When the Al_{Ga}–F_{i} complex in monoclinic InGaZnO4 (P2/m) (Ga and Zn ordered in rows, charge +2, spin 3/2, about C1 symmetry, nucleus: In with 6 O at 2.13 to 2.27 Å, 3.31 Å from the atom with the most spin) is calculated with r2SCAN on HSE06 geometries (remark: the isotropic part lacks core polarization), the Fermi contact hyperfine parameter a of ¹¹⁵In is -7.06 MHz and the anisotropic ¹¹⁵In hyperfine interaction constant b (A∥ = a + 2b) is -0.13 MHz.

We ran r2SCAN on HSE06 geometries on the point defect Co_{In} in bixbyite In2O3 (Ia-3) (charge +1, spin 1/2, on the In site with 6 O at a mean 2.18 Å, about S6 symmetry, nucleus: In with 6 O at 2.14 to 2.23 Å, 6.35 Å from the atom with the most spin, mean of 6 alike) (remark: the isotropic part lacks core polarization) and found that its Fermi contact hyperfine parameter a of ¹¹⁵In is 0.65 MHz and its anisotropic ¹¹⁵In hyperfine interaction constant b (A∥ = a + 2b) is 0.07 MHz.